Calculated properties

The Ti_Na× defect in monoclinic sodium hexatitanate (Na2Ti6O13) [C2/m, monoclinic] (42 atoms/cell) was studied in r2SCAN, where its average outward displacement of the defect's nearest neighbors equals -0.281 angstrom and its greatest distance moved by any host atom equals 0.617 angstrom.